Crystal & Symmetry & System & Theory & Electron affinity χ [eV] \\
\hline
Ca₂MnBr₆ & C2/m & ultrathin sheet, 1 layer & PBEsol+SOC & 4.33 \\